First-principles data

Compound; Case; Method; Remark; Result
gaseous CH2CHCHCCCH2; 10 Pa in N₂ carrier gas at 100 Pa; unimolecular rate theory on PBE0-D3(BJ); "the same calculation in ωB97M-V missed its lab check on main-group rates; faster routes may be missing"; "log10 of the upper limit to the total single-step unimolecular decomposition rate in s⁻¹ at 100 °C -32.2; log10 of the upper limit to the total single-step unimolecular decomposition rate in s⁻¹ at 200 °C -21.7; log10 of the upper limit to the total single-step unimolecular decomposition rate in s⁻¹ at 300 °C -14.9; log10 of the upper limit to the total single-step unimolecular decomposition rate in s⁻¹ at 400 °C -10.1; temperature for an upper-limit total one-step unimolecular decomposition rate of 0.01 s⁻¹ 675 °C"
a-In₂O₃; "In atom (bonded to 4 O; to 5 O without the defect; 3.29 Å from the defect) at interstitial H (charge +1; as a hydroxyl; nearest metals In at 2.7 Å, In at 2.8 Å, In at 3.1 Å, In at 3.2 Å and In at 3.2 Å)"; DFT (r2SCAN); "such values missed their lab check, which had only other elements; a learned potential made the glass; includes a lasting rearrangement of the glass"; "C_Q(¹¹⁵In) -230 MHz; EFG asymmetry parameter η 0.57"
MoO(NH)(ad) → Mo(OH)N(ad) step on the Mo/N termination of β-Mo₂N(001); -; harmonic transition-state theory on optB88-vdW//rev-vdW-DF2; the same calculation in rev-vdW-DF2 missed its lab check on barriers; "log10(k_f/s⁻¹) at 200 °C -15.6; log10(k_f/s⁻¹) at 300 °C -10.6; log10(k_f/s⁻¹) at 400 °C -7.0; decadic logarithm of the backward rate coefficient in s⁻¹ at 300 °C -4.0"
isolated system of one neutral chlorine atom and one neutral tungsten atom; unrestricted formalism, lowest electronic state obtained; scalar-relativistic MP2; unlike r2SCAN's; net number of unpaired electrons at 0.8 Å 1